{"compound": "Si(100)-(2×1) with two H per dimer, one on each dimer atom", "system": "reaction Si-H* + PH2(tBu) → Si-PH(tBu)* + H2 (PH2(tBu) = (tert-butyl)phosphine), supercell area of 1.18 nm²", "method": "optB88-vdW//r²SCAN+rVV10", "remark": "not checked against measurements", "reaction energy (from the separated reactants to the separated products) [eV]": -0.49}